IrNb9S20 in P-1 by r2SCAN+rVV10 → bulk modulus 42 GPa
Cu15ZnAl4 in P4/mmm by r²SCAN → bulk modulus 151 GPa